{"compound": "O diffusion along the Σ9 (221)[1-10] symmetric tilt grain boundary in bcc Mo", "method": "RPBE", "remark": "the same calculation in r2SCAN missed its lab check; the path in the bulk is nearly flat, and its top is unsure", "change in diffusion activation energy from bulk to boundary (direction of lowest activation energy) [eV]": 1.22, "segregation-corrected activation energy difference, Q_gb + E_seg − Q_bulk (easiest direction) [eV]": -1.38}